## hexagonal Mn₂Te₃ (space group P6₃/mcm)
r²SCAN results
σ_abs/V for a small spherical nanoparticle in water at λ = 400–700 nm: 25 μm²/μm³
σ_abs/V for a small spherical nanoparticle in water at λ = 700–1350 nm: 8.0 μm²/μm³

## orthorhombic Nb₂Ru₂In (space group Cmcm)
r²SCAN results
σ_abs/V for a small spherical nanoparticle in water at λ = 400–700 nm: 7.9 μm²/μm³
σ_abs/V for a small spherical nanoparticle in water at λ = 700–1350 nm: 2.9 μm²/μm³